Simulation summary

a parallel bilayer of WSi₂N₄ sliding from AbBcBbA BcCaCcB to AbBcBbA CaAbAaC stacking (-4% in-plane biaxial strain, sites labeled bottom to top, uppercase for anions and lowercase for cations) was studied in r2SCAN+rVV10 (remark: not checked against measurements), where its lattice constant (fixed at the lone layer's with this strain) equals 2.779 Å, its change in the electrostatic potential step (vacuum above minus below) equals -167.2 mV, its switchable 2D polarization (half the magnitude of the change in the vertical dipole per area) equals 0.740 pC/m, its interlayer binding energy equals 27.80 meV/Å², its sliding barrier equals 9.40 meV per unit cell and its sliding barrier per area equals 1.404 meV/Å².

Within HSE06 on r2SCAN geometries, an In atom (bonded to 5 O at 2.06 to 2.23 Å) in amorphous In-Zn-O with In:Zn = 2:1 (defect-free, melt-quenched sample 7) (remark: such values missed their lab check, which had only other elements; a learned potential made the glass) is found to have a quadrupole coupling C_Q of ¹¹⁵In of -267 MHz.

Cr replacing Ga in wurtzite GaN (P6₃mc) (charge -1, spin 2, about C3v symmetry, nucleus: Ga with 4 N at 1.91 to 1.96 Å, 3.19 Å from the atom with the most spin, mean of 3 alike) was studied in DD-PBE0 on HSE06 geometries (remark: the isotropic part lacks core polarization), where its isotropic ⁶⁹Ga hyperfine coupling a equals 7.65 MHz and its axial ⁶⁹Ga hyperfine coupling b (A∥ = a + 2b) equals 0.61 MHz.

the gas-phase protolysis Co(EtCp)2 + HCOOH → Co(EtCp)(HCOO) + EtCpH (EtCpH: 1-ethylcyclopentadiene) was studied in PW6B95-D3(BJ)//ωB97X-D3(BJ) (remark: the same calculation in ωB97M-V missed its lab check on activation energies), where its activation enthalpy at 298 K (from separated reactants, quartet path) equals 59.1 kJ/mol.

the reaction NH3* → NH2* + H* on Ru(0001) precovered with 2.9 CH2CHCH2 per nm² (1.02 nm² cell) was studied in RPBE//rev-vdW-DF2 (remark: any barrier to entering the layer is left out), where its energy of the transition state relative to the gas-phase reactant equals 1.12 eV.

Si₃H₈ adsorbed on a silicon-terminated Mo₃Si(110) slab precovered with 14.8 fluorine atoms per nm² (slab cell with a surface area of 1.35 nm²) was studied in r2SCAN+rVV10//rev-vdW-DF2 (remark: the same calculation in rev-vdW-DF2 missed its lab check on clean surfaces; the surface itself rearranges; the layer rearranges into a lower form than its reference; it may split as it lands; may include a further rebuilding of the surface; it binds differently on the clean surface), where its change in adsorption energy from the clean surface (positive if weaker) equals 1.83 eV.

the reaction Ti(N(CH3)2)2Cl2* → Ti(N(CH3)2)Cl2* + N(CH3)2* on Al-terminated Al3Ti(110) precovered with 7.1 CH3 per nm² (slab cell with a surface area of 1.4 nm²) was studied in rev-vdW-DF2 (remark: this method missed its lab check on clean surfaces' barriers; an adsorbed state may be short-lived; the layer has a lower arrangement that the search missed; the layer rearranges into a higher form than its reference, and a lower one may exist; the search may have missed a lower arrangement of the layer; the layer is metastable; only an estimate, as no saddle converged), where its activation barrier from the adsorbed reactant equals 3.04 eV.

An O atom (bonded to 1 Ga and 3 Zn; 2.85 Å from the defect) at interstitial H (charge +1; as a hydroxyl; nearest metals Ga at 2.2 Å, Ga at 2.4 Å, Zn at 2.5 Å, Zn at 2.7 Å and Zn at 2.9 Å) in amorphous Ga-Zn-O with Ga:Zn = 1:2 was studied in r2SCAN (remark: not checked against measurements; a learned potential made the glass; without the cell's charged background, about 0.2 eV higher per unit of positive charge; with the core hole its sign may differ), where its initial-state O 1s binding-energy shift (relative to its element's mean in the defect-free film) equals 0.64 eV and its initial-state O 1s binding-energy shift (relative to the same atom without the defect) equals 0.20 eV.

An O atom (in C2H6InO; bonded to H and In, and to Zn of the surface) of the adsorbed product of the step O-InEt2* + H2O → O-InEt(OH)* + C2H6 (earlier: InEt3 binds at O-H and loses Et as C2H6) on ZnO(0001) (wurtzite, hydroxylated, 5.6 bridging OH/nm²) (coverage = 0.92/nm2) was studied in r2SCAN+rVV10 (remark: the slab has an unscreened polarization field; the product may have lower forms), where its bond length O-H equals 0.96 Å, its bond length O-In equals 2.13 Å, its bond length O-Zn (to the surface) equals 2.00 Å and its height above the adsorbate-free surface's top heavy atom equals 0.6 Å.

Within HSE06 on r2SCAN geometries, a Ga atom (with a share of the trapped electrons; neighbours O at 1.85, 1.90 and 1.91 Å; nearest metal Ga at 2.38 Å; 1.56 Å from the defect) at an O vacancy holding one H (charge -1; as H on metal; the missing O was bonded to 2 In and 2 Ga; nearest metals Ga at 1.6 Å, Ga at 1.7 Å, In at 2.5 Å, In at 2.9 Å and In at 3.5 Å) in amorphous indium gallium zinc oxide with an atomic ratio of In:Ga:Zn = 3:2:1 (remark: such values missed their lab check; a learned potential made the glass; metals trap two of the electrons, and in HSE06 such forms are almost never as stable as charge +1; includes a lasting rearrangement of the glass) is found to have a quadrupole coupling C_Q of ⁷¹Ga of 21.8 MHz and a field-gradient asymmetry η of 0.56.

Within HSE06-D3(BJ)//r2SCAN+rVV10, the reaction Zr* + 4 F* + H(Me2amd)(g) → Zr vacancy + ZrF3(Me2amd)(g) + HF(g) (Me2amd = N,N'-dimethylacetamidinate) at a top Zr atom (originally bonded to 6 F; already out on the surface, 6.4 Å from its lattice site) on surface-fluorinated monoclinic ZrO₂(1̄11) (F coverage: 18.0 atoms/nm²) (for a reconstructed variant of the surface, lateral cell area 1.33 nm²) (remark: r2SCAN+rVV10 missed its lab check on which materials etch; the surface has many rebuilt forms, and lower ones may exist; the surface is metastable, as it has a lower form) is found to have an overall reaction energy per atom removed of 2.69 eV.

Within HSE06, the N-vacancy pair (N_B–V_B) in h-BN (at the measured lattice, charge -2, spin 1/2, about C1 symmetry, nucleus: B with 3 N at 1.43 to 1.47 Å, 2.46 Å from the atom with the most spin) (remark: in a test radical the isotropic part was over 25% off the all-electron value) is found to have an isotropic ¹¹B hyperfine coupling a of -1.99 MHz and an axial ¹¹B hyperfine coupling b (A∥ = a + 2b) of 0.66 MHz.

an extra Y atom in OSG (SiCOH) in which one quarter of the bridges are CH₂ (defect charge +1, ensemble average over cells) was studied in r2SCAN+rVV10 on r2SCAN geometries (remark: not checked against measurements; the glass is a bond-switching model; a lower path may be missing), where its barrier to migrate 10 Å from its lowest site equals 3.24 eV.

Within transition-state theory on RPBE with r2SCAN+rVV10's prefactor, one Al adatom on the Cu(100) surface biaxially compressed by 3% (remark: not checked against measurements; the prefactor is assumed, and may be tenfold off) is found to have a rate per path of exchange with a surface atom (25 °C) of 72 s⁻¹, a rate per path of exchange with a surface atom (100 °C) of 11000 s⁻¹, a rate per path of exchange with a surface atom (250 °C) of 3.7e+06 s⁻¹ and a rate per path of exchange with a surface atom (400 °C) of 9.1e+07 s⁻¹.

HCOOH* dissociation to HCOO* + H* on F/Ir(211) with 12.8 F atoms/nm² (slab cell with a surface area of 1.09 nm²) was studied in rev-vdW-DF2 (remark: the barrier may be too high, as the path starts above the reactants' lowest state; the layer rearranges into a higher form than its reference, and a lower one may exist), where its O-H distance in the transition state (breaking bond) equals 1.40 Å, its magnitude of the transition state's imaginary frequency (rigid slab) equals 878 cm-1, its net Bader charge on the adsorbate in the transition state equals -0.11 e and its zero-point correction to the forward barrier equals -0.20 eV.

The metal atom (of those within 4 Å) whose 1s level changes most at interstitial H (charge +1) in amorphous In-Zn-O with In:Zn = 1:5 was studied in HSE06 ΔSCF on r2SCAN geometries (remark: not checked against measurements; a learned potential made the glass; some sites include a lasting rearrangement of the glass), where its scatter (1σ) of the core-level Zn 2p binding-energy shift (over 25 sites where that is Zn) equals 0.32 eV.